Simulation summary

With PET-OMat-S+D3(BJ) (machine-learned potential), we obtain for Mg3HgZn2S2Se4 (P1) a Hill shear modulus of 18.47 GPa, a Hill-averaged Young's modulus of 49.90 GPa, a maximum zone-centre phonon frequency ω_max of the modelled cell of 350.3 1/cm, a mixing energy relative to Mg2ZnSSe2 and Hg2ZnSSe2 in the Imm2 structure of 1.595 meV/atom, an isotropic Poisson ratio (VRH) of 0.351 and an isotropic aggregate V_P of 4.218 km s⁻¹.
With PET-OMAD-S (machine-learned potential), we obtain for cubic NbAlSrBaO6 (F-43m) a Hill shear modulus of 102.3 GPa, a Hill-averaged Young's modulus of 255.3 GPa, a maximum zone-centre phonon frequency ω_max of the modelled cell of 786.8 1/cm, an isotropic Poisson ratio (VRH) of 0.248, an isotropic aggregate V_P of 7.117 km s⁻¹ and a polycrystalline transverse sound velocity of 4.120 km s⁻¹.
Calculations on monoclinic MgPbSSe (C2/m) with SevenNet-0 (machine-learned potential) yield a Hill shear modulus of 23.33 GPa, a Hill-averaged Young's modulus of 61.51 GPa, an isotropic Poisson ratio (VRH) of 0.318, an isotropic aggregate V_P of 3.830 km s⁻¹, a polycrystalline transverse sound velocity of 1.977 km s⁻¹ and a Debye temperature from elastic constants of 229.0 K.
Calculations on rhombohedral MoWTaP3 (R3) with PET-OMat-S (machine-learned potential) yield a Hill shear modulus of 129.9 GPa, a Hill-averaged Young's modulus of 322.4 GPa, a stiffness matrix element C11 of 311.0 GPa, a stiffness matrix element C12 of 111.2 GPa, a stiffness matrix element C13 of 153.8 GPa and a stiffness matrix element C33 of 449.2 GPa.
Calculations on orthorhombic PdRbKH2 (Cmcm) with MACE-MPA-0 (machine-learned potential) yield a Hill shear modulus of 6.48 GPa, a Hill-averaged Young's modulus of 17.38 GPa, a maximum zone-centre phonon frequency ω_max of the modelled cell of 1688 1/cm, a mixing energy relative to Rb2PdH2 and K2PdH2 in the I4/mmm structure of 3.454 meV/atom, an isotropic Poisson ratio (VRH) of 0.342 and an isotropic aggregate V_P of 2.816 km s⁻¹.
With SevenNet-l3i5 (machine-learned potential), we obtain for trigonal ZnLiKTe2 (P3m1) a Hill shear modulus of 10.63 GPa, a Hill-averaged Young's modulus of 27.62 GPa, a stiffness matrix element C11 of 42.06 GPa, a stiffness matrix element C12 of 19.56 GPa, a stiffness matrix element C13 of 12.02 GPa and a stiffness matrix element C33 of 37.11 GPa.
With PET-OMAD-S (machine-learned potential), we obtain for trigonal InBaP (P3m1) a Hill shear modulus of 20.33 GPa, a Hill-averaged Young's modulus of 51.14 GPa, a stiffness matrix element C11 of 64.29 GPa, a stiffness matrix element C12 of 18.91 GPa, a stiffness matrix element C13 of 26.15 GPa and a stiffness matrix element C33 of 47.08 GPa.
Calculations on rhombohedral Rh3InSr2O8 (R3m) with DFT (PBEsol) yield a Hill shear modulus of 23.24 GPa, a Hill-averaged Young's modulus of 65.69 GPa, a stiffness matrix element C11 of 220.3 GPa, a stiffness matrix element C12 of 109.4 GPa, a stiffness matrix element C13 of 78.27 GPa and a stiffness matrix element C33 of 177.1 GPa.
Calculations on Ag2ZnPbS4 (I-4) with PET-OMat-S (machine-learned potential) yield a Hill shear modulus of 15.70 GPa, a Hill-averaged Young's modulus of 42.78 GPa, a stiffness matrix element C11 of 64.98 GPa, a stiffness matrix element C12 of 47.93 GPa, a stiffness matrix element C13 of 44.85 GPa and a stiffness matrix element C33 of 62.34 GPa.
With PET-OMat-S (machine-learned potential), we obtain for orthorhombic CuNa4NCl2 (Immm) a Hill shear modulus of 14.89 GPa, a Hill-averaged Young's modulus of 38.29 GPa, an isotropic Poisson ratio (VRH) of 0.286, an isotropic aggregate V_P of 4.720 km s⁻¹, a polycrystalline transverse sound velocity of 2.585 km s⁻¹ and a Debye temperature from elastic constants of 304.4 K.
With EAM (force field), we obtain for tetragonal AuAgTi4Zr6 (I4/mmm) a Hill shear modulus of 29.39 GPa, a Hill-averaged Young's modulus of 80.88 GPa, a stiffness matrix element C11 of 136.0 GPa, a stiffness matrix element C12 of 94.87 GPa, a stiffness matrix element C13 of 102.0 GPa and a stiffness matrix element C33 of 113.9 GPa.
Calculations on monoclinic ZrSrP2O8 (C2/m) with SevenNet-l3i5 (machine-learned potential) yield a Hill shear modulus of 36.93 GPa, a Hill-averaged Young's modulus of 92.41 GPa, an isotropic Poisson ratio (VRH) of 0.251, an isotropic aggregate V_P of 5.639 km s⁻¹, a polycrystalline transverse sound velocity of 3.251 km s⁻¹ and a Debye temperature from elastic constants of 439.6 K.
Calculations on SrMgPd2Ga (I-4m2) with PET-OMAD-S (machine-learned potential) yield a Hill shear modulus of 23.57 GPa, a Hill-averaged Young's modulus of 63.77 GPa, a stiffness matrix element C11 of 94.28 GPa, a stiffness matrix element C12 of 53.66 GPa, a stiffness matrix element C13 of 61.83 GPa and a stiffness matrix element C33 of 112.8 GPa.
Calculations on orthorhombic TaV2WC4 (Pmm2) with PET-OMAD-S (machine-learned potential) yield a Hill shear modulus of 168.4 GPa, a Hill-averaged Young's modulus of 426.0 GPa, an isotropic Poisson ratio (VRH) of 0.265, an isotropic aggregate V_P of 6.934 km s⁻¹, a polycrystalline transverse sound velocity of 3.920 km s⁻¹ and a Debye temperature from elastic constants of 607.6 K.
With DFT (PBEsol), we obtain for hexagonal Mn3CoMgO8 (P6_3mc) (remark: not the ground state) a Hill shear modulus of 72.22 GPa, a Hill-averaged Young's modulus of 189.0 GPa, a stiffness matrix element C11 of 329.1 GPa, a stiffness matrix element C12 of 131.1 GPa, a stiffness matrix element C13 of 104.4 GPa and a stiffness matrix element C33 of 198.4 GPa.
Calculations on tetragonal LiGaS2 (lithium gallium disulfide) (P-4m2) with PET-MAD-S 1.6+D3(BJ) (machine-learned potential) yield a Hill shear modulus of 24.33 GPa, a Hill-averaged Young's modulus of 63.07 GPa, a stiffness matrix element C11 of 114.2 GPa, a stiffness matrix element C12 of 13.48 GPa, a stiffness matrix element C13 of 35.13 GPa and a stiffness matrix element C33 of 71.81 GPa.
With PET-OMAD-S (machine-learned potential), we obtain for tetragonal SnAgCa2 (P4/mmm) a Hill shear modulus of 20.01 GPa, a Hill-averaged Young's modulus of 51.28 GPa, a stiffness matrix element C11 of 52.08 GPa, a stiffness matrix element C12 of 32.18 GPa, a stiffness matrix element C13 of 30.03 GPa and a stiffness matrix element C33 of 64.37 GPa.
With MACE-MPA-0 (machine-learned potential), we obtain for orthorhombic GaCo5 (Cmmm) a Hill shear modulus of 79.22 GPa, a Hill-averaged Young's modulus of 206.8 GPa, an isotropic Poisson ratio (VRH) of 0.305, an isotropic aggregate V_P of 5.657 km s⁻¹, a polycrystalline transverse sound velocity of 2.994 km s⁻¹ and a Debye temperature from elastic constants of 442.6 K.
Calculations on cubic Ru4Cr3V (Im-3m) with PET-OMat-S (machine-learned potential) yield a Hill shear modulus of 67.15 GPa, a Hill-averaged Young's modulus of 179.0 GPa, a maximum zone-centre phonon frequency ω_max of the modelled cell of 251.3 1/cm, an isotropic Poisson ratio (VRH) of 0.333, an isotropic aggregate V_P of 5.322 km s⁻¹ and a polycrystalline transverse sound velocity of 2.664 km s⁻¹.
With MACE-MPA-0+D3(BJ) (machine-learned potential), we obtain for hexagonal C6N6O3 (P6_3/m) a Hill shear modulus of 5.71 GPa, a Hill-averaged Young's modulus of 15.27 GPa, a stiffness matrix element C11 of 26.86 GPa, a stiffness matrix element C12 of 6.99 GPa, a stiffness matrix element C13 of 11.82 GPa and a stiffness matrix element C33 of 25.88 GPa.
Calculations on tetragonal PbSr4TeSe4 (I4/m) with MACE-MPA-0 (machine-learned potential) yield a Hill shear modulus of 25.92 GPa, a Hill-averaged Young's modulus of 64.40 GPa, a stiffness matrix element C11 of 85.20 GPa, a stiffness matrix element C12 of 22.11 GPa, a stiffness matrix element C13 of 16.62 GPa and a stiffness matrix element C33 of 93.78 GPa.
With DFT (PBEsol), we obtain for rhombohedral Cu5Pt3 (R-3m) a Hill shear modulus of 71.35 GPa, a Hill-averaged Young's modulus of 192.6 GPa, a stiffness matrix element C11 of 334.0 GPa, a stiffness matrix element C12 of 168.3 GPa, a stiffness matrix element C13 of 143.5 GPa and a stiffness matrix element C33 of 340.0 GPa.
Calculations on orthorhombic Ta2TiSb (Ama2) with PET-OMat-S (machine-learned potential) yield a Hill shear modulus of 55.87 GPa, a Hill-averaged Young's modulus of 149.3 GPa, an isotropic Poisson ratio (VRH) of 0.336, an isotropic aggregate V_P of 4.353 km s⁻¹, a polycrystalline transverse sound velocity of 2.162 km s⁻¹ and a Debye temperature from elastic constants of 273.3 K.
Calculations on rhombohedral In4Si3GeO14 (R-3m) with MACE-MPA-0 (machine-learned potential) yield a Hill shear modulus of 87.99 GPa, a Hill-averaged Young's modulus of 231.6 GPa, a maximum zone-centre phonon frequency ω_max of the modelled cell of 815.1 1/cm, a mixing energy relative to In2Si2O7 and In2Ge2O7 in the Fd-3m structure of -4.219 meV/atom, an isotropic Poisson ratio (VRH) of 0.316 and an isotropic aggregate V_P of 7.234 km s⁻¹.